DFT results

Calculations on Fe3Al2 in I4_1/amd, #141 with revTPSS (remark: the magnetic order is undecided) yield a net moment of 1.00 μB per atom.
Calculations on CrOs2Rh2 in R-3m, #166 (double counting: fixed, bands: pbesol, kelvin: 600) with PBEsol+DMFT at 600 K with a fixed double counting yield a magnetic ions' share of the states at the poorer edge of the gap by DMFT, taken as 0 if there is no gap or a wide band sets it of 0.00 %.
With r2SCAN+U, we obtain for Ni2TiSiO6 in Pm, #6 an energy above competing phases of 28 meV/atom.
Calculations on the (2-1-12) surface of Mn3CrTe6 in P-31c, #163 with DFT (r2SCAN) yield a surface energy of 0.33 J/m².
With r2SCAN+U, we obtain for BaNi2SiO6 in P2_1/m, #11 a density of 4.82 g/cm³ and an energy above competing phases of 58 meV/atom.
With r2SCAN+rVV10, we obtain for La2Ni2Te5 in C2 an energy of formation of -1.10 eV per atom.
With DFT (r2SCAN), we obtain for the (011) surface of BaAu2(AsO4)2 in P-1, #2 a surface energy of 0.16 J/m².
Calculations on MnSc2HfSe6 in P-31c, #163 with r2SCAN+rVV10 yield a calculated least direct gap of 1.46 eV.
Calculations on FeCrMoO6 in P2_1/c, #14 with r2SCAN+U yield a net moment of 0.00 μB per atom.
Calculations on ZrMoO5 in C2/c, #15 with hybrid DFT (HSE06) yield a calculated band gap of 3.58 eV.
Calculations on Pt3S2 in Pmmm, #47 with r2SCAN+rVV10 yield an energy of formation of -0.39 eV per atom.
Calculations on Co2RhSi in P-3m1, #164 with DFT (r2SCAN) yield a density of 8.55 g/cm³, an energy above competing phases of 8 meV/atom, a cohesive energy of 5.32 eV/atom and a states at Fermi level of 0.60 per eV per atom.
Calculations on Pb4Fe3ScO4(BO3)4 in P-1, #2 with r2SCAN+U+rVV10 yield a volume of 12.7 Å³ per atom.
With hybrid DFT (HSE06), we obtain for Li4MoO5 in P-1, #2 a calculated least direct gap of 4.26 eV.
With DFT (r2SCAN), we obtain for Ag2NbO3 in P4/mmm, #123 an energy of formation of -1.58 eV per atom.
Calculations on the (201) surface of Mg2ZrSe4 in Cmmm, #65 with r2SCAN+rVV10 yield a surface energy of 0.52 J/m².
Calculations on Sc4Ni2Tl5 in P2/m with DFT (r2SCAN) yield a density of 9.43 g/cm³, an energy above competing phases of 9 meV/atom, a cohesive energy of 3.59 eV/atom and a states at Fermi level of 0.55 per eV per atom.
Calculations on Ni3Ga2Sb4 in P-3m1 with r2SCAN+rVV10 yield a volume of 19.3 Å³ per atom.
Calculations on MgGa2GeMo2O10 in P2/c, #13 with DFT (r2SCAN) yield an energy of formation of -2.02 eV per atom.
With DFT (r2SCAN), we obtain for CuZn3O3 in Pmm2, #25 an energy of formation of -1.35 eV per atom.
Calculations on NaAgFe2S4 in P2_1, #4 with DFT (r2SCAN) yield a bulk modulus of 51 GPa.
Calculations on Ca4P2Te in I-42d, #122 with r2SCAN+rVV10 yield a calculated band gap of 1.99 eV.
With DFT (PBEsol), we obtain for Fe3Ni in P6_3/mmc, #194 a volume of 10.3 Å³ per atom.
Calculations on Au2CmBr5 in P-1 with r2SCAN+rVV10 yield an energy of formation of -0.99 eV per atom.